Calculated properties

| Crystal | Symmetry | System | Method | Result |
|---|---|---|---|---|
| 3R-MoS2 | R3m | sheet, 3 layers | PBE+D3(BJ) | theoretical E_gap 1.00 eV |
| ZnAl2Se4 | I-4 | neutral Zn vacancy, 35-atom cell | PBEsol | net spin magnetization integrated over the cell 1.999 Bohr magnetons; max. atomic spin moment ms 0.325 Bohr magnetons |
| L12 Au3Ag | Pm-3m | neutral V_Au, Ag-rich limit, 32-atom supercell | PET-OMat-S (machine-learned potential) | E_f 0.53 eV |
| rhombohedral RbSbF6 (rubidium hexafluoroantimonate) | R-3 | (11-20)-oriented surface, t_film = 11.6 Å | r²SCAN+D3(BJ)-ATM | E_surf 0.18 J m-2 |
| 1T-tin disulfide | - | Ga_Sn, sublattice concentration 1/9 | PBEsol+D3(BJ) | theoretical E_gap (HOMO-LUMO) 0.000 eV |
| monoclinic Pd6BiSb3Se4 | Cm | - | RPBE | formation enthalpy -0.34 eV/atom |
| monoclinic MoWTe4 | C2/m | freestanding sheet, layer count 4 | rVV10 | average distance from each atom to its closest neighbor 2.765 Å; z_max − z_min of the atomic positions 25.03 Å; mean layer spacing 7.124 Å |
| rhombohedral Li2TaNbO6 | R3 | - | MACE-MPA-0+D3(BJ) (machine-learned potential) | V/N 11.2 Å³ per atom |